Computed values

r2SCAN+rVV10 on rescaled PBEsol geometries gives a large island of monatomic height on the (110) surface of molybdenum (#229) (non-reconstructed, 0 K Wulff shape, step directions considered: [11̄1], [001] and [11̄0]) (remark: this method missed its lab check) an island width ratio w_max/w_min of 1.33, an island perimeter fraction of [11̄1]-oriented steps of 73 %, an island perimeter fraction of [001]-oriented steps of 17 % and an island perimeter fraction of [11̄0]-oriented steps of 10 %.